PBEsol predicts that Au3Cu2Pd2Si3 (space group P2/m) has an average bond length from Cu to its 10 closest atoms of 2.648 Å. PBEsol gives Au3CuPd2SbSi3 (space group Pm) an average bond length from Cu to its 10 closest atoms of 2.666 Å and an average bond length from Sb to its 10 closest atoms of 2.994 Å.